Relaxed structures from a DFT study of interstitial H at the (011) twin boundary in C54 TiSi2

They can include metastable forms and reference structures, such as a clean host or a free molecule. Learned potentials proposed many of the starting structures, and made any amorphous part.

A slab (1 H, 128 Si and 64 Ti atoms), relaxed in r2SCAN with the first 40 atoms held:
193
Lattice="9.5577 5.9227 0 -9.5577 5.9227 0 0 0 36.36" pbc="T T F"
Si 0.636 0.672 14.702
Si -5.349 3.63 14.705
Si -0.57 3.63 14.705
Si 4.209 3.63 14.705
Si -4.143 6.595 14.702
Si 0.636 6.595 14.702
Si 5.415 6.595 14.702
Si -0.57 9.553 14.705
Si -2.964 2.669 15.547
Si 1.815 2.669 15.547
Si -6.527 5.633 15.548
Si -1.748 5.633 15.548
Si 3.031 5.633 15.548
Si 7.81 5.633 15.548
Si -2.964 8.592 15.547
Si 1.815 8.592 15.547
Ti -0.604 1.732 16.701
Ti -4.108 4.691 16.7
Ti 0.671 4.692 16.7
Ti 5.45 4.691 16.7
Ti -5.383 7.656 16.701
Ti -0.604 7.655 16.701
Ti 4.175 7.655 16.701
Ti 0.671 10.614 16.7
Si -2.963 2.673 17.856
Si 1.816 2.673 17.856
Si -6.526 5.635 17.856
Si -1.747 5.635 17.856
Si 3.032 5.635 17.856
Si 7.811 5.635 17.856
Si -2.963 8.596 17.856
Si 1.816 8.596 17.856
Si 0.637 0.671 18.694
Si -5.348 3.632 18.695
Si -0.569 3.632 18.695
Si 4.21 3.632 18.695
Si -4.142 6.594 18.694
Si 0.637 6.594 18.694
Si 5.416 6.594 18.694
Si -0.569 9.555 18.695
Si -0.214 3.078 6.498
Si 4.565 3.078 6.498
Si -0.214 9.001 6.498
Si 4.566 9.001 6.498
Si -5.43 5.34 6.906
Si -0.651 5.34 6.906
Si 4.128 5.34 6.906
Si -0.651 11.263 6.906
Ti -2.95 4.286 7.746
Ti 1.829 4.286 7.747
Ti 6.608 4.286 7.746
Ti 1.829 10.209 7.746
Ti -1.767 1.413 7.801
Ti -6.546 7.336 7.801
Ti -1.767 7.336 7.801
Ti 3.011 7.336 7.801
Si -8.89 6.335 8.734
Si -4.111 6.335 8.734
Si 0.668 6.335 8.734
Si 5.447 6.335 8.734
Si -5.333 3.397 8.818
Si -0.554 3.397 8.818
Si 4.225 3.397 8.818
Si -0.554 9.32 8.818
Si -2.967 2.441 9.727
Si 1.812 2.441 9.727
Si -6.502 5.354 9.725
Si -1.723 5.354 9.726
Si 3.056 5.354 9.726
Si 7.835 5.354 9.726
Si -2.967 8.364 9.727
Si 1.812 8.364 9.727
Ti -0.564 1.477 10.703
Ti -4.131 4.471 10.728
Ti 0.648 4.471 10.728
Ti 5.427 4.471 10.728
Ti -5.343 7.4 10.703
Ti -0.564 7.4 10.703
Ti 4.215 7.4 10.703
Ti 0.648 10.394 10.728
Si -1.752 3.527 11.686
Si 3.026 3.527 11.686
Si -7.726 6.507 11.668
Si -2.947 6.507 11.668
Si 1.831 6.507 11.668
Si 6.61 6.507 11.668
Si -1.752 9.45 11.686
Si 3.026 9.45 11.686
Si 0.622 2.517 12.719
Si -5.333 5.481 12.723
Si -0.554 5.48 12.723
Si 4.224 5.481 12.723
Si -4.157 8.44 12.719
Si 0.622 8.441 12.719
Si 5.4 8.441 12.719
Si -0.554 11.403 12.723
Ti -1.749 1.593 13.67
Ti -2.965 4.554 13.672
Ti 1.814 4.554 13.672
Ti 6.593 4.554 13.672
Ti -6.528 7.516 13.67
Ti -1.749 7.516 13.671
Ti 3.03 7.516 13.67
Ti 1.814 10.476 13.672
Ti -1.744 1.594 19.729
Ti -2.966 4.557 19.728
Ti 1.813 4.556 19.729
Ti 6.593 4.557 19.728
Ti -6.523 7.518 19.73
Ti -1.744 7.516 19.727
Ti 3.035 7.517 19.728
Ti 1.813 10.477 19.727
Si 0.624 2.527 20.684
Si -5.332 5.487 20.68
Si -0.556 5.488 20.681
Si 4.225 5.489 20.683
Si 0.624 8.45 20.682
Si -4.153 8.451 20.683
Si 5.403 8.45 20.682
Si -0.555 11.41 20.683
Si -1.756 3.538 21.725
Si 3.025 3.541 21.724
Si -7.735 6.494 21.723
Si -2.958 6.495 21.721
Si 1.826 6.501 21.723
Si 6.601 6.498 21.723
Si -1.753 9.46 21.722
Si 3.024 9.461 21.724
Ti -0.562 1.491 22.678
Ti -4.15 4.453 22.68
Ti 0.629 4.464 22.675
Ti 5.407 4.459 22.682
Ti -5.341 7.42 22.678
Ti -0.56 7.421 22.682
Ti 4.221 7.423 22.682
Ti 0.633 10.381 22.68
Si -2.954 2.419 23.637
Si 1.819 2.421 23.628
Si -6.535 5.376 23.638
Si -1.756 5.381 23.639
Si 3.023 5.389 23.638
Si 7.803 5.373 23.631
Si -2.955 8.344 23.634
Si 1.835 8.345 23.642
Si 0.636 0.449 24.663
Si -5.333 3.438 24.693
Si -0.557 3.427 24.668
Si 4.213 3.435 24.674
Si -4.155 6.377 24.668
Si 0.639 6.387 24.668
Si 5.407 6.377 24.678
Si -0.544 9.358 24.688
Ti -1.742 1.4 25.623
Ti 1.827 4.346 25.638
Ti 6.605 4.339 25.641
Ti -6.532 7.327 25.614
Ti -1.731 7.33 25.614
Ti -2.955 4.355 25.655
Ti 3.039 7.334 25.654
Ti 1.835 10.261 25.662
Si 0.658 2.311 26.631
Si -0.555 5.293 26.595
Si -4.131 8.223 26.596
Si 5.438 8.226 26.645
Si -0.583 11.202 26.625
Si -5.359 5.318 26.652
Si 4.221 5.304 26.681
Si 0.65 8.229 26.678
Si 1.837 6.249 27.547
Si 6.609 6.226 27.52
Si -7.751 6.261 27.541
Si -2.96 6.304 27.497
Si -1.737 3.287 27.61
Si 3.033 3.304 27.587
Si -1.709 9.192 27.622
Si 3.043 9.216 27.663
Ti -0.573 1.252 28.609
Ti 5.47 4.115 28.56
Ti -4.1 4.292 28.569
Ti 0.597 4.263 28.588
Ti -5.339 7.249 28.639
Ti 4.218 7.184 28.631
Ti 0.568 10.213 28.595
Ti -0.584 7.066 28.669
Si 1.766 2.238 29.422
Si -2.94 2.255 29.533
Si 1.691 8.223 29.489
H -4.65 8.631 29.656
Si -1.721 4.418 29.755
Si 7.024 5.837 29.801
Si -7.3 5.888 29.826
Si -2.988 6.412 29.82
Si 2.157 5.967 29.863

A slab (128 Si and 64 Ti atoms), relaxed in r2SCAN with the first 40 atoms held:
192
Lattice="9.5577 5.9227 0 -9.5577 5.9227 0 0 0 36.36" pbc="T T F"
Si 0.636 0.672 14.702
Si -5.349 3.63 14.705
Si -0.57 3.63 14.705
Si 4.209 3.63 14.705
Si -4.143 6.595 14.702
Si 0.636 6.595 14.702
Si 5.415 6.595 14.702
Si -0.57 9.553 14.705
Si -2.964 2.669 15.547
Si 1.815 2.669 15.547
Si -6.527 5.633 15.548
Si -1.748 5.633 15.548
Si 3.031 5.633 15.548
Si 7.81 5.633 15.548
Si -2.964 8.592 15.547
Si 1.815 8.592 15.547
Ti -0.604 1.732 16.701
Ti -4.108 4.691 16.7
Ti 0.671 4.692 16.7
Ti 5.45 4.691 16.7
Ti -5.383 7.656 16.701
Ti -0.604 7.655 16.701
Ti 4.175 7.655 16.701
Ti 0.671 10.614 16.7
Si -2.963 2.673 17.856
Si 1.816 2.673 17.856
Si -6.526 5.635 17.856
Si -1.747 5.635 17.856
Si 3.032 5.635 17.856
Si 7.811 5.635 17.856
Si -2.963 8.596 17.856
Si 1.816 8.596 17.856
Si 0.637 0.671 18.694
Si -5.348 3.632 18.695
Si -0.569 3.632 18.695
Si 4.21 3.632 18.695
Si -4.142 6.594 18.694
Si 0.637 6.594 18.694
Si 5.416 6.594 18.694
Si -0.569 9.555 18.695
Si -0.213 3.077 6.499
Si 4.564 3.079 6.498
Si -0.214 9 6.499
Si 4.564 9.002 6.498
Si -5.43 5.341 6.905
Si -0.651 5.339 6.906
Si 4.128 5.341 6.905
Si -0.651 11.263 6.905
Ti -2.951 4.286 7.746
Ti 1.828 4.286 7.746
Ti 6.607 4.286 7.746
Ti 1.828 10.209 7.746
Ti -1.768 1.413 7.801
Ti -6.547 7.337 7.801
Ti -1.768 7.336 7.801
Ti 3.011 7.336 7.801
Si -8.89 6.335 8.734
Si -4.111 6.335 8.734
Si 0.668 6.335 8.734
Si 5.447 6.335 8.734
Si -5.333 3.397 8.818
Si -0.554 3.397 8.818
Si 4.225 3.397 8.818
Si -0.554 9.32 8.818
Si -2.967 2.441 9.727
Si 1.812 2.441 9.727
Si -6.502 5.354 9.725
Si -1.723 5.354 9.725
Si 3.056 5.354 9.725
Si 7.834 5.354 9.725
Si -2.967 8.364 9.727
Si 1.812 8.363 9.727
Ti -0.564 1.477 10.703
Ti -4.131 4.471 10.728
Ti 0.647 4.471 10.728
Ti 5.426 4.471 10.728
Ti -5.343 7.4 10.703
Ti -0.564 7.4 10.703
Ti 4.215 7.4 10.703
Ti 0.648 10.394 10.728
Si -1.753 3.527 11.686
Si 3.026 3.527 11.686
Si -7.726 6.507 11.668
Si -2.947 6.507 11.668
Si 1.831 6.507 11.668
Si 6.61 6.507 11.668
Si -1.753 9.45 11.686
Si 3.026 9.45 11.686
Si 0.622 2.517 12.719
Si -5.333 5.48 12.723
Si -0.554 5.48 12.723
Si 4.224 5.481 12.723
Si -4.158 8.44 12.719
Si 0.621 8.44 12.718
Si 5.4 8.441 12.718
Si -0.554 11.403 12.723
Ti -1.749 1.593 13.67
Ti -2.965 4.553 13.672
Ti 1.814 4.554 13.672
Ti 6.593 4.554 13.672
Ti -6.528 7.516 13.67
Ti -1.749 7.516 13.671
Ti 3.03 7.516 13.67
Ti 1.814 10.476 13.672
Ti -1.745 1.595 19.729
Ti -2.966 4.556 19.727
Ti 1.812 4.556 19.729
Ti 6.592 4.557 19.727
Ti -6.524 7.518 19.731
Ti -1.744 7.517 19.727
Ti 3.034 7.518 19.73
Ti 1.812 10.478 19.727
Si 0.623 2.527 20.683
Si -5.333 5.487 20.681
Si -0.558 5.489 20.681
Si 4.224 5.489 20.682
Si -4.153 8.452 20.683
Si 0.622 8.45 20.683
Si 5.403 8.45 20.682
Si -0.556 11.411 20.684
Si -1.756 3.538 21.723
Si 3.022 3.543 21.725
Si -7.736 6.498 21.725
Si -2.96 6.495 21.719
Si 1.825 6.499 21.723
Si 6.601 6.5 21.724
Si -1.755 9.463 21.724
Si 3.023 9.462 21.727
Ti -0.563 1.493 22.681
Ti -4.152 4.453 22.679
Ti 0.628 4.462 22.675
Ti 5.405 4.463 22.683
Ti -5.344 7.422 22.673
Ti -0.562 7.419 22.682
Ti 4.219 7.42 22.68
Ti 0.631 10.385 22.683
Si -2.954 2.417 23.635
Si 1.819 2.424 23.634
Si -6.536 5.38 23.639
Si -1.757 5.379 23.635
Si 3.018 5.389 23.643
Si 7.8 5.377 23.637
Si -2.96 8.348 23.633
Si 1.831 8.34 23.639
Si 0.634 0.457 24.671
Si -5.339 3.428 24.684
Si -0.558 3.426 24.671
Si 4.212 3.439 24.668
Si -4.159 6.377 24.658
Si 0.644 6.378 24.665
Si 5.401 6.385 24.686
Si -0.544 9.354 24.686
Ti -1.749 1.409 25.631
Ti -2.96 4.359 25.649
Ti -6.54 7.348 25.635
Ti -1.73 7.326 25.602
Ti 1.828 10.255 25.65
Ti 1.835 4.346 25.663
Ti 6.6 4.349 25.656
Ti 3.038 7.326 25.653
Si -5.386 5.298 26.607
Si -0.555 5.297 26.591
Si -4.153 8.22 26.572
Si -0.586 11.217 26.622
Si 0.641 2.324 26.652
Si 4.225 5.309 26.712
Si 0.662 8.22 26.657
Si 5.426 8.241 26.655
Si -7.771 6.257 27.528
Si -2.969 6.311 27.467
Si 6.603 6.251 27.536
Si -1.746 3.318 27.634
Si 1.845 6.255 27.564
Si -1.67 9.188 27.581
Si 3.046 9.21 27.65
Si 3.077 3.315 27.655
Ti 5.582 4.126 28.527
Ti -5.41 7.149 28.541
Ti -0.605 1.25 28.617
Ti 0.559 4.3 28.614
Ti -4.136 4.358 28.571
Ti 0.581 10.197 28.559
Ti -0.572 7.103 28.655
Ti 4.23 7.187 28.661
Si 1.728 2.251 29.405
Si -2.96 2.383 29.534
Si 1.705 8.249 29.503
Si -1.782 4.712 29.69
Si -7.364 5.906 29.833
Si -3.1 6.687 29.767
Si 2.124 5.998 29.886
Si 6.775 6.017 29.874
